Simulation summary

formula  system  functional  remark  result
Cl-covered Ge(111)  reaction SiCl2(g) + Cl* → SiCl3* (insertion in a surface bond) at a surface Ge atom, 1.25 nm² cell  transition-state theory on r2SCAN+rVV10  not checked against measurements  log10 of the reaction rate per free site in s⁻¹ from the gas at 1 Torr and 300 °C -1.3; log10 of the reaction rate per free site in s⁻¹ from the gas at 1 Torr and 400 °C -1.0; log10 of the reaction rate per free site in s⁻¹ from the gas at 1 Torr and 500 °C -0.7; log10 of the rate constant in s⁻¹ from the adsorbed state at 300 °C 7.3; log10 of the rate constant in s⁻¹ from the adsorbed state at 400 °C 7.9; log10 of the rate constant in s⁻¹ from the adsorbed state at 500 °C 8.3
antipolar orthorhombic (Pbca) Hf0.5Zr0.5O2 with Zn on 9.38% of the cation sites and compensating vacancies on 4.69% of the O sites  stress-free, one quasi-random Zr15Hf14Zn3O61 cell  HSE06 on r2SCAN+rVV10 geometries  not checked against measurements  energy relative to the polar orthorhombic Pca2_1 phase -8.4 meV per formula unit
elementary step HCO* + * → CO* + H* on Ir(111)  -  rev-vdW-DF2  not checked against measurements  energy of reaction with all species adsorbed separately -1.07 eV
one Ag atom on free-standing pristine graphene sheet under 4% biaxial tension  -  r2SCAN+rVV10  this method missed its lab check  binding energy at the most stable site, relative to the free atom (positive = bound) 0.31 eV; relative energy of the permeation transition state (reference: isolated atom) 9.49 eV; energy of the Ag atom at its global minimum site, bulk Ag as reference 2.86 eV; saddle-point energy for Ag permeation through the sheet, relative to bulk Ag 12.66 eV